Computed values

Formula; Case; Method; Remark; ΔE_rxn per molecule (vs uncoated surface + gas, negative if favourable) [eV]; Bare-substrate work function [eV]
clean Cu(100); ordered monolayer of the carboxylic acid C3H6O2 (R-COOH → RCOO* + ½ H2, R = ethyl), Γ = 4.51 molecules nm⁻², 2/cell; BEEF-vdW on rev-vdW-DF2 geometries; not checked against measurements; -0.76; 4.73